compound & space group & case & functional & remark & result \\
\hline
gaseous PhCF3 & - & name: trifluoromethylbenzene & binary-encounter-Bethe (BEB) theory on G0W0 levels//ωB97X-D3(BJ) & not checked against measurements & position of the maximum in the electron ionisation cross-section 87 eV \\
clean Ru(0001) surface & - & band of the rock of CH3 bonded to three Ru (the higher in wavenumber of 2 such; one mode per cell) at the reacting site after the step GaMe3 → GaMe2* + Me*, 1.0 nm² per periodic cell & rev-vdW-DF2 & such values missed their lab check in r2SCAN+rVV10; the product may have lower forms & ω$_{harm}$ 459 cm⁻¹ \\
α-cristobalite SiO2(101) with 4.9 single silanols per nm² & - & reaction O-H* + Ni(dmap)2 → O-Ni(dmap)* + Hdmap (first ligand exchange; dmap = 1-dimethylamino-2-propoxo), 1.63 nm² cell & transition-state theory on ωB97M-V//r2SCAN+rVV10 & r2SCAN+rVV10 missed its lab check on barriers; a lower path may exist; a spin crossing wasn't calculated; the products lie above the transition state & log10(k/s⁻¹) from the adsorbed state at 100 °C 11.3; log10(k/s⁻¹) from the adsorbed state at 200 °C 11.7; log10(k/s⁻¹) from the adsorbed state at 300 °C 11.9; log10(k/s⁻¹) from the adsorbed state at 400 °C 12.1 \\
Ir & Fm-3m & cleavage through a sheet of Mo on Ir sites in the (111) plane, 3.91 Mo per nm² or 1 per 4 primitive cells of the plane, neutral cell, cut between atomic planes 2.22 Å apart & r2SCAN+rVV10 on r2SCAN geometries & not checked against measurements & relaxed W$_{sep}$ (total for the two surfaces) 6.10 J/m² \\
IrO2 & P42/mnm & dissolved Na, rich limits set by the pure elements or spontaneous vacancies, ignoring other compounds & DFT (r2SCAN) & not checked against measurements & Q$_{int}$ (equilibrium, Ir-rich, from the most stable site) 1.18 eV; Q$_{int}$ (equilibrium, O-rich, from the most stable site) 4.03 eV \\
amorphous ternary oxide containing indium and gallium in a mole ratio of 1 to 5 & - & O atom (bonded to 2 In and 1 Ga at 1.81 to 2.17 Å), pristine, quenched model 4 & LAK on r2SCAN geometries & such values missed their lab check; a learned potential made the glass & ¹⁷O quadrupole coupling constant (C_Q) 4.58 MHz \\
monoclinic HfO2 & P21/c & Ba on Hf's site next to interstitial F, charge 0, spin 1/2, about C1 symmetry, nucleus: F with 3 Hf at 2.17 to 2.66 Å, 2 O at 2.27 to 2.37 Å and 1 Ba at 2.40 Å, part of the defect, 3.02 Å from the atom with the most spin & hybrid DFT (HSE06) & a lower, rearranged state exists; in a test radical the isotropic part was over 25% off the all-electron value & isotropic ¹⁹F hyperfine coupling constant -2.44 MHz; ¹⁹F dipolar hyperfine coupling T (A∥ = A$_{iso}$ + 2T) 2.11 MHz \\
amorphous In-Ga-Zn oxide (In:Ga:Zn = 1:1:2) & - & metal atom (of those within 4 Å) whose 1s level changes most at an O vacancy (charge +2) & r2SCAN ΔSCF & not checked against measurements; a learned potential made the glass; some sites aren't minima in HSE06; most sites include a lasting rearrangement of the glass & 1-standard-deviation spread of the Ga 2p XPS chemical shift over the 6 sites at which that atom is gallium 0.28 eV \\
diamond cubic Si & - & selenium–platinum complex (SeSi–PtSi), ground-state configuration in each charge state & DFT (r2SCAN) & - & relaxation volume (charge state +2, electron reservoir at the VBM) 3.2 Å^3; relaxation volume for q = +2, E$_{F}$ at the CBM -2.5 Å^3; biaxial strain coefficient of the formation energy ((001) plane, tensile strain positive) in charge state +2, Fermi energy at the valence-band maximum -25 meV/%; strain derivative of the defect formation energy for uniaxial stress along [110] (tensile strain positive), charge state +2, E$_{F}$ at the VBM, minimum over defect orientations -73 meV/%; upper limit over orientations of the formation energy vs. tensile strain slope, uniaxial stress along [110], charge +2, Fermi energy at the valence band edge 50 meV/% \\
diffusion of the pair of substitutional Sb and a vacancy on Si sites along the Σ11 (113)[1-10] symmetric tilt grain boundary in fluorite CoSi2 & - & - & DFT (PBEsol) & not checked against measurements; a lower path may exist & energy barrier to migration along [1$\bar{1}$0] 2.58 eV; energy barrier to migration along [33$\bar{2}$] 2.70 eV; lowest activation energy for migration along the boundary minus that in the bulk 0.95 eV; migration barrier in the easiest direction minus the bulk's, plus the segregation energy -1.50 eV \\
(010) β-Ga$_{2}$O$_{3}$ hydroxylated to 5.8 bridging and 5.8 terminal OH/nm² & - & surface O atom (bonded to Ga, and to W of the adsorbate; 0.3 Å below the adsorbate-free surface's top heavy atom) beside the adsorbed product of the step O-H* + WF6 → O-WF5* + HF, adsorbate coverage of 0.73 per nm² & r2SCAN ΔSCF on r2SCAN+rVV10 geometries & its lab check passed, but had no case like this; the product may have lower forms & O 1s core-level binding energy (CLBE, from the surface's pre-adsorption vacuum level, aligned to one measured peak) 536.96 eV; O 1s chemical shift referenced to the substrate's own O 1s line 1.22 eV; initial-state component of the O 1s binding energy shift with respect to the substrate line 1.25 eV; final-state term of ΔE$_{B}$(O 1s) relative to the substrate peak -0.03 eV \\
amorphous oxide with a metal composition of In:Ga:Zn = 2:3:1 & - & Ga atom (bonded to 4 O at 1.80 to 1.90 Å), pristine, quenched model 6 & LAK on r2SCAN geometries & such values missed their lab check; a learned potential made the glass & ⁷¹Ga C_Q 27.6 MHz \\